{"compound": "dimerized Ge(100) (2×1) with a single H chemisorbed on every dimer atom", "system": "recoil ejection of H from the surface, 50° off-normal (outward) kick at a random open azimuth to the topmost H with 1 H-Ge bond to the surface, 3.892 eV, one trajectory, 1.28 nm² cell, 0 K", "method": "r2SCAN molecular dynamics", "outward normal displacement of H at t = 3.66 fs [angstrom]": 0.53, "outward normal displacement of H at t = 10.35 fs [angstrom]": 1.02, "outward normal displacement of H at t = 21.11 fs [angstrom]": 1.52, "outward normal displacement of H at t = 33.11 fs [angstrom]": 2.01, "outward normal displacement of H at t = 45.91 fs [angstrom]": 2.50}